First-principles data

## clean TiN(100) surface, reaction PhSH → SPh* + H* (by S-H scission, with the H going to the surface's N; PhSH = benzenethiol), 1.16 nm² cell, gas at 10 Pa
transition-state theory on r2SCAN+rVV10 results
remark: this method missed its lab check on sticking probabilities
log10 of the forward prefactor in s⁻¹ at 250 °C, with the adsorbed state as the initial state: 12.4
log10 k_fwd (k_fwd in s⁻¹, adsorbed reactant) at 250 °C: 11.7

## bare W(110), reaction [CH2O]* + HfCp(NMe2)3 → NMe2* + [CH2O]Hf(C5H5)(NMe2)2* (HfCp(NMe2)3 = (cyclopentadienyl)tris(dimethylamido)hafnium) at a full inhibitor layer of trimethoxy(propyl)silane (bound by Si(nPr)(OMe)3 → SiC5H13O2* + CH2O* + ½ H2; 2.0 per nm²), 1.48 nm² cell, gas at 10 Pa
transition-state theory on r2SCAN+rVV10 results
remark: not checked against measurements; from a constrained structure, not a true saddle; with estimated vibrations
log10 of the forward prefactor in s⁻¹ at 250 °C, with the adsorbed state as the initial state: 8.2
log10 k_fwd (k_fwd in s⁻¹, adsorbed reactant) at 250 °C: -19.5

## amorphous Al2O3 surface with an OH density of 7.2 nm⁻², reaction [C5H5N]* + MoO2Cl2 → [C5H5N]·MoO2Cl2 at a full inhibitor layer of pyridine (bound by pyridine → pyridine*; 0.9 per nm²), 1.11 nm² cell, gas at 10 Pa
transition-state theory on r2SCAN+rVV10 results
remark: not checked against measurements; one patch of a glass that a learned potential made; the slab has a lower form; with estimated vibrations
log10 of the forward prefactor in s⁻¹ at 400 °C, with the adsorbed state as the initial state: 13.2
log10 k_fwd (k_fwd in s⁻¹, adsorbed reactant) at 400 °C: 0.1

## a-Si3N4 slab terminated by NH2 (4.3 nm⁻²) and NH (4.3 nm⁻²), reaction N-H* + Ru(C6H6)(chd) → N-Ru(C6H6)(chd·H)* (Ru(C6H6)(chd) = (benzene)(1,3-cyclohexadiene)ruthenium) at a full inhibitor layer of acetylacetone (enol) (bound by Hacac + NH2* → C5H7O2* + NH3; 3.4 per nm²), 1.16 nm² cell, gas at 10 Pa
transition-state theory on r2SCAN+rVV10 results
remark: not checked against measurements; from a constrained structure, not a true saddle; its edge-sharing tetrahedra may be unusually reactive; one patch of a glass that a learned potential made; the slab has a lower form; with estimated vibrations
log10 of the forward prefactor in s⁻¹ at 250 °C, with the adsorbed state as the initial state: 13.3
log10 k_fwd (k_fwd in s⁻¹, adsorbed reactant) at 250 °C: -44.7

## bare Ru(0001) slab, reaction Hf(OtBu)4 → Hf(OtBu)3* + OtBu* (Hf(OtBu)4 = tetrakis(tert-butoxo)hafnium) at a full inhibitor layer of pyridine (bound by pyridine → pyridine*; 2.5 per nm²), less one molecule per cell,, 1.57 nm² cell, gas at 10 Pa
transition-state theory on r2SCAN+rVV10 results
remark: not checked against measurements; from a constrained structure, not a true saddle; with estimated vibrations
log10 of the forward prefactor in s⁻¹ at 250 °C, with the adsorbed state as the initial state: 13.1
log10 k_fwd (k_fwd in s⁻¹, adsorbed reactant) at 250 °C: 3.7

## amorphous SiO2 with 4.1 OH per nm², reaction O-H* + MoCl5 → O-MoCl4* + HCl at a full inhibitor layer of butylphosphonic acid (bound by BuPO3H2 + OH* → PC4H10O3* + H2O; 3.4 per nm²), less one molecule per cell,, 1.45 nm² cell, gas at 10 Pa
transition-state theory on r2SCAN+rVV10 results
remark: not checked against measurements; from a constrained structure, not a true saddle; one patch of a glass that a learned potential made; the slab has a lower form; with estimated vibrations
log10 of the forward prefactor in s⁻¹ at 400 °C, with the adsorbed state as the initial state: 13.2
log10 k_fwd (k_fwd in s⁻¹, adsorbed reactant) at 400 °C: -1.4

## bare Cu(111) slab, reaction HfCp2Me2 → HfC11H13* + CH3* (HfCp2Me2 = bis(cyclopentadienyl)dimethylhafnium), 0.88 nm² cell, gas at 10 Pa
transition-state theory on r2SCAN+rVV10 results
remark: this method missed its lab check on sticking probabilities; from a constrained structure, not a true saddle; with estimated vibrations
log10 of the forward prefactor in s⁻¹ at 250 °C, with the adsorbed state as the initial state: 11.5
log10 k_fwd (k_fwd in s⁻¹, adsorbed reactant) at 250 °C: 5.8

## bare Mo(110) slab, reaction Ru(EtCp)2 → Ru(EtCp)* + EtCp* (Ru(EtCp)2 = bis(ethylcyclopentadienyl)ruthenium) at a full inhibitor layer of 3-hexyne (bound by hexyne → C6H9* + ½ H2; 3.3 per nm²), 1.54 nm² cell, gas at 10 Pa
transition-state theory on r2SCAN+rVV10 results
remark: not checked against measurements; from a constrained structure, not a true saddle; the inhibitors move aside, over an unknown barrier; with estimated vibrations
log10 of the forward prefactor in s⁻¹ at 250 °C, with the adsorbed state as the initial state: 12.9
log10 k_fwd (k_fwd in s⁻¹, adsorbed reactant) at 250 °C: -45.3

## amorphous Ta2O5 with 4.7 OH per nm², reaction [C2H3O2]* + Ru(tmm)(CO)3 → [C2H3O2]Ru(tmm)(CO)2* + CO (Ru(tmm)(CO)3 = tricarbonyl(trimethylenemethane)ruthenium) at a full inhibitor layer of acetic acid (bound by AcOH + OH* → C2H3O2* + H2O; 3.9 per nm²), 1.27 nm² cell, gas at 10 Pa
transition-state theory on r2SCAN+rVV10 results
remark: not checked against measurements; from a constrained structure, not a true saddle; one patch of a glass that a learned potential made; the slab has a lower form; with estimated vibrations
log10 of the forward prefactor in s⁻¹ at 250 °C, with the adsorbed state as the initial state: 13.2
log10 k_fwd (k_fwd in s⁻¹, adsorbed reactant) at 250 °C: -6.0

## NH2/OH/NH-terminated amorphous Si2N2O (1.7, 3.4 and 3.4 groups/nm², respectively), reaction N-H* + MoF6 → N-MoF5* + HF, 1.18 nm² cell, gas at 10 Pa
transition-state theory on r2SCAN+rVV10 results
remark: this method missed its lab check on sticking probabilities; includes a surface proton's move; its edge-sharing tetrahedra may be unusually reactive; one patch of a glass that a learned potential made; the slab has a lower form; with estimated vibrations
log10 of the forward prefactor in s⁻¹ at 250 °C, with the adsorbed state as the initial state: 13.1
log10 k_fwd (k_fwd in s⁻¹, adsorbed reactant) at 250 °C: 3.3

## Si0.5Ge0.5(100)(2×1) at 1 ML H coverage (one H on each dimer atom), reaction Ge-H* + HfCl4 → Ge-Cl* + HfHCl3, 1.22 nm² cell, gas at 10 Pa
transition-state theory on r2SCAN+rVV10 results
remark: this method missed its lab check on sticking probabilities; one random arrangement of the alloy; with estimated vibrations
log10 of the forward prefactor in s⁻¹ at 250 °C, with the adsorbed state as the initial state: 12.2
log10 k_fwd (k_fwd in s⁻¹, adsorbed reactant) at 250 °C: 0.6

## amorphous MoO3, OH coverage 4.1 nm⁻² (native MoOx model), reaction [C6H6N]* + HfCl4 → Cl* + [C6H6N]HfCl3 at a full inhibitor layer of aniline (bound by aniline + OH* → C6H6N* + H2O; 2.7 per nm²), 1.46 nm² cell, gas at 10 Pa
transition-state theory on r2SCAN+rVV10 results
remark: not checked against measurements; from a constrained structure, not a true saddle; one patch of a glass that a learned potential made; the products lie above the transition state; with estimated vibrations
log10 of the forward prefactor in s⁻¹ at 250 °C, with the adsorbed state as the initial state: 13.1
log10 k_fwd (k_fwd in s⁻¹, adsorbed reactant) at 250 °C: -2.2

## bare Co(0001) slab, reaction [C2H3O2]* + Hf(NMe2)4 → NMe2* + [C2H3O2]Hf(NMe2)3* (Hf(NMe2)4 = tetrakis(dimethylamido)hafnium) at a full inhibitor layer of acetic acid (bound by AcOH → C2H3O2* + ½ H2; 6.8 per nm²), less one molecule per cell,, 1.47 nm² cell, gas at 10 Pa
transition-state theory on r2SCAN+rVV10 results
remark: not checked against measurements; an upper limit; from a constrained structure, not a true saddle; the true top may be higher; with estimated vibrations
log10 of the forward prefactor in s⁻¹ at 250 °C, with the adsorbed state as the initial state: 9.9
log10 k_fwd (k_fwd in s⁻¹, adsorbed reactant) at 250 °C: -7.5